Calculated properties

Task: estimate the LAK on r2SCAN geometries result for an O atom (bonded to 1 In and 2 Ga; to 1 In, 1 Ga and 1 Zn without the defect; 1.41 Å from the defect) at interstitial H (charge -1; as a hydroxyl; nearest metals Ga at 2.3 Å, Ga at 2.5 Å, Ga at 2.5 Å, Ga at 2.9 Å and In at 3.3 Å) in a-InGaZnO (In:Ga:Zn = 1:4:1) (remark: such values missed their lab check; a learned potential made the glass; metals trap two of the electrons, and in HSE06 such forms are almost never as stable as charge +1; includes a lasting rearrangement of the glass).
Answer: oxygen-17 quadrupolar coupling C_Q -2.92 MHz

Task: estimate the r2SCAN with semicore states result for an O atom (bonded to 4 In at 2.10 to 2.46 Å) in a-InGaZnO (In:Ga:Zn = 3:1:1) (undefected host, quenched structure no. 6) (remark: such values missed their lab check; a learned potential made the glass).
Answer: oxygen-17 quadrupolar coupling C_Q 2.65 MHz

Q: What does LAK on r2SCAN geometries give for an O atom (bonded to 2 Ga and 2 Zn at 1.87 to 2.14 Å) in amorphous gallium zinc oxide with an atomic Ga:Zn ratio of 2:1 (undefected host, quenched structure no. 7) (remark: such values missed their lab check; a learned potential made the glass)?
A: The oxygen-17 quadrupolar coupling C_Q is 2.45 MHz.

Task: estimate the HSE06 on r2SCAN geometries result for an O atom (of a hydroxyl; neighbours Ga at 1.87 Å (which has 4 O), Ga at 1.91 Å (4 O); H at 1.009 Å; 1.01 Å from the defect) at interstitial H (charge +1; as a hydroxyl; nearest metals Ga at 2.4 Å, Ga at 2.5 Å, Ga at 2.5 Å, Zn at 3.0 Å and Ga at 3.1 Å) in amorphous Ga-Zn oxide (Ga:Zn = 5:1) (remark: such values missed their lab check; a learned potential made the glass; the sign means little, as η is near 1).
Answer: oxygen-17 quadrupolar coupling C_Q 5.21 MHz and ηQ 0.77